Computed values

Compound; Space group; Method; Shear modulus [GPa]; Young's modulus [GPa]; Poisson ratio; Density [g/cm³]; Hydrostatic bulk modulus [GPa]; Universal anisotropy index
PdSbSe4; C2/m; r2SCAN+rVV10; 13.2; 35.7; 0.35; 6.37; 33.7; 4.7